r²SCAN+rVV10 predicts that the etch step *Ga + *OH + HF(g) + H2O(g) → *Ga-F + H2O(g) + H2O(g) (HF turning OH into H2O, with H2O as the proton's relay) on Ga$_{2}$O$_{3}$(010) (β phase) with a hydroxylated surface of 5.8 terminal and 5.8 bridging OH per square nanometre (1.37 nm² supercell) (remark: the saddle covers only a later part of the step) has a lower bound for the imaginary wavenumber at the transition state of 290 cm^-1.
optB86b-vdW on r²SCAN geometries gives Ti diffusion by exchange with a vacancy in Ru$_{2}$Al$_{3}$ intermetallic (I4/mmm) (substituting for Ru, as a complex with a vacant Ru site) (remark: the same calculation in r2SCAN missed its lab check; a structure wasn't relaxed in its final electronic state; an upper bound) a Q at fixed vacancy concentration of 2.97 eV.
r²SCAN+rVV10 gives a freestanding (101)-oriented tetragonal HfO$_{2}$ (P42/nmc) thin film with a thickness of 5 cation layers (indexed with a = 3.6 Å, b = 3.6 Å, c = 5.2 Å, coverage of 5 H$_{2}$O per 45 Å² on each surface) (remark: not checked against measurements; it may have no barrier to the lower form; only metastable) an E − E$_{min}$ (E$_{min}$: lowest energy found for this film) of 36 meV per cation.
r²SCAN+rVV10 with HSE06 band edges gives interstitial Co in Al$_{2}$SbAs (P-4m2) (atomically ordered alloy, each species in equilibrium with its pure elemental phase) (remark: a lower state may be missing; not checked against measurements) a formation energy (E$_{F}$ = E$_{g}$/2) of 1.21 eV and an energetically most favorable charge state, Fermi level halfway between VBM and CBM of 1 e.
r²SCAN predicts that an In atom (bonded to 5 O; to 6 O without the defect; 3.95 Å from the defect) at interstitial H (charge -1; as H on metal; nearest metals Zn at 1.9 Å, In at 1.9 Å, Zn at 2.2 Å, Zn at 2.5 Å and Zn at 3.2 Å) in amorphous multicomponent oxide with In, Ga and Zn cations in a mole ratio of 1:1:4 (remark: such values missed their lab check, which had only other elements; a learned potential made the glass; usually not the lowest form at this charge; includes a lasting rearrangement of the glass) has a ¹¹⁵In nuclear quadrupole coupling constant (C_Q) of 174 MHz and an electric field gradient asymmetry parameter of 0.55.
RPBE predicts that diffusion of the pair of substitutional Ru and a vacancy on Rh sites along the Σ3 (112)[1-10] symmetric tilt grain boundary in CsCl-type RhAl (remark: not checked against measurements) has a migration energy barrier in the [1-10] direction of 3.12 eV, a migration energy barrier in the [11-1] direction of 3.75 eV, a migration barrier along the easiest direction, referenced to bulk of -0.64 eV and a migration barrier in the easiest direction minus the bulk's, plus the segregation energy of -0.66 eV.
r²SCAN+rVV10 gives the band of the scissor of CH2 bonded to C and Ir (mixed with the antisymmetric deformation of CH3 bonded to C; one mode per cell) at the reacting site before the step Et* + H* → C2H6 (earlier: C2H6 dissociates at a bond to H) on Ir(111) with no preadsorbed species (1.0 nm² supercell) (remark: such values missed their lab check in r2SCAN+rVV10) a wave number (harmonic) of 1426 cm^-1.
HSE06 on r²SCAN geometries predicts that a Zn atom (bonded to 4 O; 3.75 Å from the defect) at interstitial H (charge -1; as a hydroxyl; nearest metals Ga at 2.5 Å, Zn at 2.5 Å, Ga at 2.6 Å, Ga at 2.7 Å and Ga at 2.9 Å) in a-GaZnO (Ga:Zn = 5:1) (remark: such values missed their lab check; a learned potential made the glass; metals trap two of the electrons) has a nuclear quadrupole coupling constant C_Q of ⁶⁷Zn of -22.6 MHz.